Calculated properties

formula & symmetry & case & functional & ΔE$_f$ [eV per atom] \\
\hline
CaIn$_2$Se$_4$ & R$\bar{3}$m & - & HSE06 & -1.1 \\
BaLu$_2$O$_5$Pt & P4/mbm & - & r²SCAN & -2.9 \\
ClCsI & I4/mmm & - & r²SCAN+rVV10 & -1.5 \\
F$_3$SnTl & P1 & - & r²SCAN+rVV10 & -2.2 \\
BLu & Fm$\bar{3}$m & ISPIN = 1 & r²SCAN & 0.2 \\
RhY$_3$ & Pnma & - & r²SCAN & -0.5 \\
AlH$_6$Rb$_2$Tl & Fm$\bar{3}$m & - & r²SCAN & -0.2 \\
ilmenite-type MnNiO$_3$ & R$\bar{3}$ & - & r²SCAN+rVV10 & -1.8 \\